Simulation summary

formula	symmetry	case	theory	specific surface energy [J/m^2]
Sc8C2N3	C2/m	(221) surface	DFT-r2SCAN	1.25